DFT results

Si(100)-(2×1), with one H on each dimer atom, band of the rock of CH3 bonded to C (mixed with the C-C stretch of CH2 bonded to C and Si; C-C stretch of CH3 bonded to C; the 2nd highest in wavenumber of 3 such; one mode per cell) at the reacting site after the step Si-H* + Si(nPr)Cl3 → Si-Si(nPr)Cl2* + HCl, 1.2 nm² cell / r2SCAN+rVV10 (remark: not checked against measurements; this method's intensities are noisy on Si and Ge, and weak ones by twofold or more; the product may have lower forms) / IR band intensity per simulation cell (electric field along the surface normal) 0.6 km/mol